| Crystal | Symmetry | System | Functional | Result |
|---|---|---|---|---|
| InGa2P2As | I-4m2 | pressurized to 1.5 GPa | DFT-PBEsol | lowest optical phonon at the zone centre (negative if imaginary) 68.02 cm⁻¹; mean lattice thermal conductivity at 300 K 33.01 W/(m K); lattice thermal conductivity across the c axis at 300 K 35.55 W/(m K); mean lattice thermal conductivity at 300 K with a single isotope of each element 33.52 W/(m K) |
| K2BaS2 | I4/mmm | - | WC | lowest optical phonon at the zone centre (negative if imaginary) -39.60 cm⁻¹ |